Computed values

## dissociation of SiH2OC(CH3)(CHC(CH3)(O))* into SiHOC(CH3)(CHC(CH3)(O))* and H* on Ru/Si-terminated RuSi(110) (CsCl structure)
harmonic transition-state theory on RPBE//rev-vdW-DF2 results
log10(k1/s⁻¹), forward step, T = 200 °C: 8.8
log10(k1/s⁻¹), forward step, T = 300 °C: 9.6
log10(k1/s⁻¹), forward step, T = 400 °C: 10.2
base-10 logarithm of the per-site reverse rate constant in s⁻¹ at 300 °C and unit coverages: 10.7

## electron ionization of gaseous GaF3(C2H4) with neutral loss of GaF3 to leave C2H4⁺ and 2 free electrons
r2SCAN-D4//ωB97X-D3(BJ) results
remark: not checked against measurements
thermodynamic threshold (T = 0 K): 10.94 eV

## orthorhombic NiSi(201) surface (space group Pnma), outer planes as cut: Ni/Si/Ni/Ni at depths of 0.0/0.2/0.3/1.1 Å, axes: 5.2 × 3.4 × 5.6 Å
RPBE//rev-vdW-DF2 results
remark: not checked against measurements
specific surface energy (at mid-range chemical potentials): 2.11 J m-2

## Mg–Y pair (neutral atoms, isolated), best candidate found for the electronic ground state
scalar-relativistic r2SCAN results
E_HOMO at R = 0.5 Å: -1.99 eV
E_HOMO at R = 0.6 Å: -3.26 eV
E_HOMO at R = 0.7 Å: -4.24 eV
E_HOMO at R = 0.8 Å: -3.89 eV
E_HOMO at R = 0.9 Å: -3.27 eV
E_HOMO at R = 1 Å: -3.18 eV

## aqueous cleavage of the Sb-O bond of Sb(OH)2-OSb(OH)2 (a cluster model of the native oxide of a III-V compound of Sb) by OH⁻, 3 additional explicit water molecules, 1 M etchant, associative pathway, not the lowest path found
LC-ωPBE-D3(BJ)/SMD//B3LYP-D4 results
remark: this method missed its lab check
Gibbs free energy barrier at 25 °C (largest rise from the reactants or any preceding minimum): 32.3 kJ/mol

## TiCl4 on hydroxylated monoclinic HfO2(001) with 7.6 bridging OH per nm², intact molecule, surface coverage 0.95 nm^-2
r2SCAN+rVV10 results
substrate deformation energy E_def,sub: 1.44 eV
deformation energy of the adsorbate: 1.95 eV
interaction energy of the strained adsorbate and surface in the distortion/interaction analysis: -5.57 eV
nonlocal dispersion component of E_ads: -0.61 eV
ZPE change on adsorption: 0.03 eV
highest-frequency harmonic mode of the adsorbate: 437 cm-1

## Σ9 (221)[1-10] symmetric tilt grain boundary in bcc W
r2SCAN results
largest interstitial site radius, taken to the nearest atomic centre rather than the atom's surface: 2.18 Å

## hydroxylated α-quartz SiO2(0001) with 9.7 geminal silanols per nm², etch step (*O)2Si(OH)2 + HF(g) + HF(g) → (*O)SiF(OH)2 + *OH + HF(g) (HF breaking the Si-O back bond, with a second HF as the proton's relay), surface unit cell of 1.44 nm²
HSE06-D3(BJ)//r2SCAN+rVV10 results
remark: not checked against measurements
co-adsorption energy of both molecules before reaction (negative if bound): -1.11 eV
overall reaction energy, separated reactants to separated products: 0.51 eV
most favorable ΔEr among the sites examined, with reactants and products both at infinite separation: -0.12 eV
ΔE_rxn (separated reactants → adsorbed products, before desorption): 0.13 eV

## gaseous MoF3Cl3, name: trichlorotrifluoromolybdenum
ωB97X-D3(BJ) results
energy of zero-point vibrations: 0.310 eV
lowest harmonic vibrational frequency: 80 cm-1
harmonic wavenumber of the highest-frequency mode: 727 cm-1

## gas-phase oxygen transfer Ir(acac)(CO) + N2O → IrO(acac)(CO) + N2, acac: acetylacetonate
r2SCAN-D4//ωB97X-D3(BJ) results
remark: the same calculation in ωB97M-V missed its lab check on activation energies; strong spin-orbit coupling is left out
enthalpy of activation at 298 K (singlet pathway, from separated reactants): -10.7 kJ/mol

## sapphire (Al2O3), C_O-Si_Al pair, charge -1, atom: Al with 1 C at 1.86 Å and 5 O at 1.89 to 2.06 Å, 1.9 Å from the defect
HSE06 ΔSCF on r2SCAN geometries results
remark: such values missed their lab check, which had only other elements
ΔBE(Al 2p) vs. defect-free bulk: -1.74 eV

## pair of bare Cu(111) and, as its reference, amorphous SiO2 with 4.1 OH/nm², initial uptake of (cyclopentadienyl)tris(dimethylamido)hafnium after the inhibitor methanesulfonic acid (100 Pa; a layer with a one-molecule gap in each cell wherever it stays), P_prec = 10 Pa
transition-state theory on r2SCAN+rVV10 (no better than guessing on published processes) results
remark: this method missed its lab check on sticking probabilities; first steps on ideal surfaces, not a film's selectivity; one patch of a glass that a learned potential made; the slab has a lower form; this approach missed its lab check on selectivity; uptake on Cu(111) is rough; uptake on SiO2 is rough
log10[uptake rate on Cu(111) / uptake rate on SiO2] at 150 °C: 5.0
log10[uptake rate on Cu(111) / uptake rate on SiO2] at 250 °C: 4.7